Simulation summary

formula, symmetry, system, theory, remark, ¹⁷⁷Hf Fermi contact hyperfine interaction [MHz], ¹⁷⁷Hf anisotropic hyperfine parameter b (A∥ = a + 2b) [MHz]
HfO2, Pca21, "Al on Hf's site next to F on O's site, charge -1, spin 1/2, on the O site with 3 Hf at a mean 2.10 Å, about C1 symmetry, nucleus: Hf with 7 O at 2.04 to 2.27 Å, 5.94 Å from the atom with the most spin", DD-PBE0 on HSE06 geometries, "hardly checked against measurements for such a metal; this charge is never the stable one; the electron may be partly the host's own; the orbital term is left out, and may be large; the isotropic part lacks core polarization", 14.1, 0.39